the gas-phase dissociation ZnMe(CH2SiMe3)⁻ → Zn(CH2SiMe3)⁻ + CH3 was studied in ωB97M-V//ωB97X-D3(BJ) (remark: not checked against measurements; more diffuse functions might bind the anion more; the ion is at best metastable), where its E_diss at 0 K equals 1.70 eV.